| Crystal | System | Theory | Remark | Zn 2p3/2 chemical shift referenced to the substrate's own Zn 2p3/2 line [eV] | Initial-state part of BE(Zn 2p3/2) − BE(substrate Zn 2p3/2) [eV] |
|---|---|---|---|---|---|
| hydroxylated wurtzite ZnO(0001) (5.6 bridging OH/nm²) | surface Zn atom (bonded to H and 3 O; 1.2 Å below the adsorbate-free surface's top heavy atom) beside reacted trisilylamine (split into H8NSi3 (on O and Zn) and H (on Zn)), coverage 0.92 per nm² | r2SCAN ΔSCF on r2SCAN+rVV10 geometries | its lab check passed, but had no case like this; the slab has an unscreened polarization field; the slab's own field lowers the top's lines by roughly 0.2 eV against the substrate's; other products may be lower | 0.00 | 0.23 |